Computed values

crystal	space group	functional	remark	result
Sc4AlGeN2	P-6m2	DFT (r2SCAN)	-	nearest neighbours (Sc–N) 2.22 Å; nearest neighbours (Sc–Ge) 2.86 Å; nearest neighbours (Sc–Al) 3.02 Å
MgMn(CO3)2	R-3	r²SCAN+U	-	elastic constant (C11) 243 GPa; elastic constant (C12) 85.2 GPa; elastic constant (C13) 69.3 GPa; elastic constant (C33) 141 GPa; elastic constant (C44) 49.1 GPa; elastic constant (C14) 18.9 GPa
Ca2La8Cr5Ti5O30	P-1	hybrid DFT (HSE06)	-	calculated band gap 1.08 eV
Nb3Ir2Pt	P4/mmm	DFT (r2SCAN)	-	permittivity at 633 nm (ε1) 3.3; permittivity at 633 nm (ε2) 30
K2YUTe4	P2/m	r²SCAN+rVV10	-	electron effective mass 0.48 electron masses
LaAu4Zn2	I4/mmm	DFT (r2SCAN)	-	volume 19.0 Å³ per atom
Ta3Rh5	Cmmm	DFT (r2SCAN)	-	interband ε2 (3 eV) 24; interband ε2 (5 eV) 14
KPuSnS3	P21/m	hybrid DFT (HSE06)	-	calculated least direct gap 1.75 eV
Ag2Zn3Al4	P3m1	DFT (r2SCAN)	-	formation energy 0.06 eV per atom
Tl2MnBr3Cl	Immm	r²SCAN+U+rVV10	-	magnetic moment 0.00 μB per atom
Sr2Cu3AuAs4	P-4m2	DFT (r2SCAN)	-	electrons per atom (filled shells, Cu 3d) 9.7; band centre from the Fermi level (filled shells, Cu 3d) -3.12 eV; electrons per atom (filled shells, Au 5d) 9.7; band centre from the Fermi level (filled shells, Au 5d) -4.89 eV; electrons per atom (filled shells, As 4s) 1.8; band centre from the Fermi level (filled shells, As 4s) -11.16 eV
Ba3HfSn2O9	P-3m1	DFT (r2SCAN)	-	shear modulus 103 GPa; Young's modulus 256 GPa; Poisson ratio 0.24; density 7.55 g/cm³; hydrostatic bulk modulus 163 GPa; universal anisotropy index 0.00
SrAg2Au	Cmcm	DFT (r2SCAN)	metallic, and in good metals electrons carry most of the heat	bulk over shear modulus 2.92; longitudinal sound speed 3.21 km/s; transverse sound speed 1.56 km/s; mean sound speed 1.75 km/s; Debye temperature 183 K; minimum lattice thermal conductivity 0.43 W/(m K)
CrV2Te4	Cm	DFT (r2SCAN)	-	volume 24.8 Å³ per atom
K3Ba2AmO6	C2/m	r²SCAN shifted to the HSE06 gap	-	refractive index at 589 nm (nearly perpendicular to the ab plane) 1.87; refractive index at 589 nm (at 4° from a) 1.95; refractive index at 589 nm (along b) 1.95
Y2FeZnC	P4/mmm	DFT (r2SCAN)	-	quadrupole coupling size (Zn) 2.18 MHz; highest NQR line (Zn) 0.653 MHz; field gradient Vzz (C) -2.20 ×10²¹ V/m²; field gradient's asymmetry (C) 0.00